According to LDA, AgInPb2 (space group P-6m2, No. 187) has a V/N of 26.1 Å³/atom.

At the PET-OMat-S (machine-learned potential) level, ZrSbH3 (space group Cmcm, No. 63) shows a V/N of 12.0 Å³/atom.

At the PET-OMAD-S (machine-learned potential) level, ordered Sn0.625Si0.375 (space group P3m1, No. 156) shows a V/N of 28.7 Å³/atom.

According to PBE+D3(BJ), BiSbTe3 (space group R3m, No. 160) (uniaxial strain ∥ [11-20]: -3%) has a V/N of 32.1 Å³/atom.